crystal	space group	theory	formation energy [eV per atom]
ZrNi5Al4	P4/mmm, #123	DFT (r2SCAN)	-0.60